ferroelectric lithium niobate, neutral native Li interstitial, 40-atom cell, from the pure elements; MACE-MPA-0 (machine-learned potential); defect formation energy -2.08 eV
Zr2S3Se in P3m1, neutral Se-on-S antisite (site 2 of 3), 24-atom cell, from the pure elements; PET-OMat-S (machine-learned potential) (remark: doubtful: it includes the strain energy of another functional's geometry); defect formation energy 0.36 eV
TaWAl10 in P312, neutral Ta-on-Al antisite (site 2 of 5), 36-atom cell, from the pure elements; PBE; defect formation energy -0.36 eV
fcc iridium in Fm-3m, neutral native Ir interstitial, 27-atom cell, from the pure elements; SevenNet-l3i5 (machine-learned potential); defect formation energy 8.68 eV
Pt4S4Se3Te in P1, neutral Se-on-Pt antisite (next to 4 S and 2 Se), 24-atom cell, from the pure elements; PBEsol (remark: doubtful: it includes the strain energy of another functional's geometry); defect formation energy 1.69 eV
MoVSSe3 in P3m1, neutral V-on-Mo antisite, 24-atom cell, from the pure elements; PBE+D3(BJ); defect formation energy 0.20 eV
BiSbSeTe2, neutral Te-on-Sb antisite in a sheet, 20-atom cell, from the pure elements; PBE; defect formation energy 1.05 eV
In2CTe in R3m, neutral In vacancy (3-fold site), 28-atom cell, from the pure elements; MACE-MPA-0 (machine-learned potential); defect formation energy 2.19 eV
Mg2CdZn3O6 in P3m1, neutral Zn-on-Cd antisite, 48-atom cell, from the pure elements; SevenNet-l3i5 (machine-learned potential); defect formation energy -0.48 eV
GaAlN2 in Cm, neutral Ga-on-Al antisite (site 3 of 3), 48-atom cell, from the pure elements; PBE; defect formation energy 1.86 eV
tungsten disulfide (WS2), neutral W vacancy in a sheet, 36-atom cell, S-rich; PBE (remark: doubtful: it includes the strain energy of another functional's geometry); defect formation energy 4.06 eV
IGZO (InGaZnO4) in Imma, neutral O vacancy (next to 2 Ga, 1 In and 1 Zn), 28-atom cell, from the pure elements; PBE+D3 (remark: doubtful: it includes the strain energy of another functional's geometry); defect formation energy 4.32 eV
germanium disulfide (GeS2) in I-42d, neutral Ge vacancy, 24-atom cell, Ge-rich; r2SCAN (remark: doubtful: it includes the strain energy of another functional's geometry); defect formation energy 3.69 eV
ScInN2 in Pmmn, neutral N vacancy (next to 4 In and 2 Sc), 32-atom cell, from the pure elements; r2SCAN; defect formation energy 2.87 eV
Cu2H in C2/m, neutral B interstitial, 36-atom cell, H-rich; LDA (remark: doubtful: it includes the strain energy of another functional's geometry); defect formation energy 1.73 eV
WVN2 in P6_3/mmc, neutral N vacancy, 32-atom cell, from the pure elements; PBEsol (remark: doubtful: it includes the strain energy of another functional's geometry); defect formation energy 3.47 eV
Si4Ge3Sn in P3m1, neutral Si vacancy (site 4 of 4), 32-atom cell, from the pure elements; PET-OMAD-S (machine-learned potential); defect formation energy 2.54 eV
Sr2Zr7O16 in R-3, neutral H interstitial defect, 25-atom cell, from the pure elements; PBEsol; defect formation energy 1.64 eV
MgZn2O3 in I-4m2, neutral Zn vacancy, 30-atom cell, from the pure elements; vdW-DF-cx; defect formation energy 6.38 eV
cadmium chromium selenide spinel, neutral Cd-on-Cr antisite, 28-atom cell, from the pure elements; revTPSS (remark: doubtful: it includes the strain energy of another functional's geometry); defect formation energy 1.20 eV
GeSiCSn in R3m, neutral Ge-on-Si antisite, under -2% of biaxial strain in the (0001) plane (on the ordered crystal's own axes), 28-atom cell, from the pure elements; PET-MAD-S 1.6 (machine-learned potential); defect formation energy 0.44 eV
ZrTi3O8 in C222, neutral O vacancy (site 1 of 3), 36-atom cell, from the pure elements; SevenNet-0 (machine-learned potential); defect formation energy 3.95 eV
LiBSiO4 in I-4, neutral O interstitial, 35-atom cell, from the pure elements; SevenNet-l3i5 (machine-learned potential); defect formation energy 2.24 eV
zircon-type BNbO4, neutral O vacancy, 36-atom cell, from the pure elements; SevenNet-l3i5 (machine-learned potential); defect formation energy 4.34 eV